Computed values

Compound  Theory  Remark  Result
glassy As15Ge38Se24Te23  r2SCAN with HSE06's shift  a learned potential made the glass  refractive index at 1550 nm 3.831
glassy As15Ge35Sn15Te35  r2SCAN+rVV10  a learned potential made the glass; this method failed its lab check; its conductivities tend to be low  Allen-Feldman thermal conductivity (100 K) 0.166 W/(m K); Allen-Feldman thermal conductivity (150 K) 0.174 W/(m K); Allen-Feldman thermal conductivity (200 K) 0.177 W/(m K); Allen-Feldman thermal conductivity (250 K) 0.179 W/(m K); Allen-Feldman thermal conductivity (400 K) 0.181 W/(m K); Allen-Feldman thermal conductivity (500 K) 0.181 W/(m K)
glassy Si0.93N0.07 (ρ = 2.264 g/cm³)  r2SCAN+rVV10  a learned potential made the glass; this method failed its lab check; its conductivities tend to be low  Allen-Feldman thermal conductivity (600 K) 0.829 W/(m K)
glassy La0.76Sc0.24O1.5  r2SCAN+rVV10  a learned potential made the glass  harmonic heat capacity (500 K) 0.416 J/(g K); harmonic heat capacity (600 K) 0.424 J/(g K)